Al1 Mn6 Si1 (P4/mmm, no. 123) by r2SCAN => shear modulus 87 GPa, Young's modulus 213 GPa
Ge3 O8 Pt1 (P2, no. 3) by r2SCAN => shear modulus 139 GPa, Young's modulus 353 GPa
As8 Ba4 O4 Ta1 Ti7 (Pmmm, no. 47) by r2SCAN => shear modulus 45 GPa, Young's modulus 114 GPa
Au5 Mg1 Ra3 (Pmmn, no. 59) by r2SCAN => shear modulus 17 GPa, Young's modulus 45 GPa
O8 W3 Zn3 (P213, no. 198) by r2SCAN => shear modulus 79 GPa, Young's modulus 210 GPa
Nb2Al (P42/mnm) by r2SCAN => shear modulus 89 GPa, Young's modulus 227 GPa
Cs3 Sb4 Sn2 Ta14 W8 (C2/m, no. 12) by r2SCAN+rVV10 => shear modulus 20 GPa, Young's modulus 54 GPa
Ga1 Te2 Ti1 (P63/mmc, no. 194) by r2SCAN => shear modulus 25 GPa, Young's modulus 62 GPa
Ag7Hg(AsO4)(SO4)Te2 (P21) by r2SCAN => shear modulus 18 GPa, Young's modulus 48 GPa
C5 Ca1 Th1 Y2 (P2/m, no. 10) by r2SCAN => shear modulus 49 GPa, Young's modulus 125 GPa
BaB5C2N2H3 (Pc) by r2SCAN => shear modulus 64 GPa, Young's modulus 158 GPa
Cs2 F6 In1 Tl1 (Fm-3m, no. 225) by r2SCAN => shear modulus 13 GPa, Young's modulus 36 GPa
Mg1 O2 Se2 Y2 (R-3m, no. 166) by r2SCAN+rVV10 => shear modulus 61 GPa, Young's modulus 153 GPa
O20 Pb1 Sn9 (P2/c, no. 13) by r2SCAN+rVV10 => shear modulus 85 GPa, Young's modulus 223 GPa
Al1 Pt3 (P4/mbm, no. 127) by r2SCAN => shear modulus 83 GPa, Young's modulus 224 GPa
CaMgAl2Si2N6 (P1) by r2SCAN => shear modulus 111 GPa, Young's modulus 277 GPa